Calculated properties

When MgNbNi2 (space group Fm-3m) is calculated with DFT (r2SCAN), the magnetization M is 0.10 Bohr magnetons per atom.

When TaCaSr2O6 (space group C2/m, monoclinic) is calculated with DFT (r2SCAN), the Bader volume averaged over Sr sites is 17.2 Å3, the Bader volume averaged over Ca sites is 11.1 Å3, the Bader volume averaged over Ta sites is 8.8 Å3 and the Bader volume averaged over O sites is 15.0 Å3.

We ran DFT (r2SCAN) on K2BO3 (space group P6_3/mmc, hexagonal) and found that its distance to the convex hull is 68 meV/atom, its atomization energy per atom is 4.74 eV per atom and its volumetric mass density is 2.20 g/cm3.

We ran r2SCAN+rVV10 on Am2BaS4 (space group Pnma, orthorhombic) and found that its Bader volume averaged over Ba sites is 25.8 Å3, its Bader volume averaged over Am sites is 20.3 Å3 and its Bader volume averaged over S sites is 29.3 Å3.